Simulation summary

GGA-PBEsol gives the (100) surface of Cu2AlBSe4 [I-4] (13.4 Å film) a surface energy per unit area of 0.89 J/m^2.
r²SCAN gives a (1 0 0) slab of SrAg4Ge2 [Cmmm, #65] (6.6 Å thick film) a surface energy per unit area of 0.99 J/m^2.
r²SCAN+D3(BJ) gives a (10-11) slab of Pd2AgSn4 [R-3m, #166] (11.2 Å thick film) a surface energy per unit area of 0.92 J/m^2.
HSE gives a (0 1 0) slab of ordered In0.5Ga0.5S [P21/m, #11] (5.5 Å thick film) a surface energy per unit area of 0.25 J/m^2.